K2FeN2 (space group I4/mmm) by r²SCAN → cell volume per atom 21.6 Å3/atom
tetragonal Br6 Mo1 Rb2 (space group I4/mmm, tetragonal) by r2SCAN+rVV10 → theoretical density 4.37 g/cm³, decomposition energy ΔEd (compound minus competing phases) -48 meV atom⁻¹, E_coh 3.17 eV per atom
MoSi2-type Au2Al (space group I4/mmm) by r²SCAN → enthalpy of formation -0.31 eV per atom [observed: Au2Al (phase not stated): formation enthalpy -25 kcal/mol, or -0.361 eV/atom (298 K)]
tetragonal Cl5 Cu1 Pd1 Rb2 (space group P4/mmm, tetragonal) by r²SCAN → cell volume per atom 25.6 Å3/atom
cubic Rh1 Sr1 (space group Pm-3m, cubic) by GGA-PBE → cell volume per atom 23.6 Å3/atom
tetragonal Cr8 Ni1 Zn1 (space group P4mm, tetragonal), spin polarization neglected by GGA-PBE → cell volume per atom 11.7 Å3/atom
Y2O2(SO4) (space group C2/c) by r²SCAN → magnetic moment 0.00 μ_B/atom
orthorhombic Ca1 H3 K1 (space group Pnma, orthorhombic) by r²SCAN → magnetic moment 0.00 μ_B/atom